Calculated properties

When rhombohedral Au3SbS3 (space group R3c) is calculated with r2SCAN, the mean Bader charge (Au) is 0.14 e, the mean Bader charge (Sb) is 1.17 e and the mean Bader charge (S) is -0.53 e.

We ran r2SCAN on monoclinic Ca2PtZn (space group P21/m) and found that its interband ε2 (3 eV) is 5.6 and its interband ε2 (5 eV) is 4.5.

When rhombohedral Ca3Pd8Pt (space group R-3m) is calculated with r2SCAN, the states at the Fermi level is 0.68 per eV per atom.

We ran r2SCAN on ZrIr4Sn6 (space group I-42m) and found that its electrons per atom (filled shells, Zr 4d) is 2.8, its band centre from the Fermi level (filled shells, Zr 4d) is -2.61 eV, its electrons per atom (filled shells, Ir 5d) is 8.2, its band centre from the Fermi level (filled shells, Ir 5d) is -3.44 eV, its electrons per atom (filled shells, Sn 5s) is 1.4 and its band centre from the Fermi level (filled shells, Sn 5s) is -8.37 eV.